BeLa2O4 (space group Pnma) by an optimally tuned hybrid (PBE-based) -> tuned percentage of short-range HF exchange 24.4 %, Wannier function spread (tuning orbital) 1.53 Å²
β-Ga2O3 by an optimally tuned hybrid (PBE-based) -> tuned percentage of short-range HF exchange 27.6 %, Wannier function spread (tuning orbital) 1.04 Å²
BaGe6N8 (space group Imm2) by an optimally tuned hybrid (PBE-based) -> tuned percentage of short-range HF exchange 20.8 %, Wannier function spread (tuning orbital) 1.68 Å²
CaF7RbZr (space group Cmcm) by an optimally tuned hybrid (PBE-based) -> tuned percentage of short-range HF exchange 44.1 %, Wannier function spread (tuning orbital) 0.58 Å²
As3OSr3Ta (space group Pnma) by an optimally tuned hybrid (PBE-based) -> tuned percentage of short-range HF exchange 28.8 %, Wannier function spread (tuning orbital) 3.80 Å²